Ba2ZrPbO6 (P4/mmm, #123), biaxially strained by -1% in the (110) plane / PBEsol / electron effective mass 0.29 m_e
Cd2ZnBr6 (P-3m1, #164) / PBE+D3(BJ) / electron effective mass 0.27 m_e